Calculated properties

We ran DFT (PBE) on a (001) slab of W2MoSi6 (space group C222) (6.6 Å film) (remark: doubtful: it includes the strain energy of another functional's geometry) and found that its surface energy is 2.0 J/m².
When a (001) slab of B1 ZrN (6.8 Å film) is calculated with DFT-LDA (remark: doubtful: it includes the strain energy of another functional's geometry), the surface energy is 1.8 J/m².
We ran DFT (PBE) on a (010) slab of Hf4ZnSn (space group C2/m) (7.3 Å film) (remark: doubtful: it includes the strain energy of another functional's geometry) and found that its surface energy is 1.7 J/m².
We ran DFT (PBEsol) on a (010) slab of ordered Sn0.5Si0.5O2 (space group Cmmm) (12.9 Å film) and found that its surface energy is 1.2 J/m².
When a (100) slab of LaNiBN (space group P4/nmm) (5.6 Å film) is calculated with DFT (PBE), the surface energy is 1.5 J/m².
When a (110) slab of body-centered cubic K (7.4 Å film) is calculated with DFT (PBEsol), the surface energy is 0.1 J/m². In the lab, K (bcc, Im-3m) shows a mean surface energy of 0.149 J/m².
We ran MACE-MPA-0 (machine-learned potential) on the (001) surface of clinopyroxene MgGeO3 (space group C2/c) (5.1 Å film) and found that its surface energy is 1.1 J/m².
We ran PBE+D3(BJ) on the (010) surface of InTe (space group C2/m) (8.9 Å film) (remark: doubtful: it includes the strain energy of another functional's geometry) and found that its surface energy is 0.4 J/m².
We ran PET-OMAD-S (machine-learned potential) on a (010) slab of TiMo2 (space group Fmmm) (6.9 Å film) and found that its surface energy is 2.6 J/m².
We ran DFT (PBE) on the (110) surface of Cr2CoAl (space group F-43m) (4.0 Å film) (remark: doubtful) and found that its surface energy is 2.2 J/m².
We ran PET-OMat-S (machine-learned potential) on a (110) slab of ScTaFe2 (space group Fm-3m) (8.6 Å film) and found that its surface energy is 2.1 J/m².
When a (11-20) slab of LaBiS3 (space group P3m1) (6.9 Å film) is calculated with DFT (PBE), the surface energy is 0.2 J/m².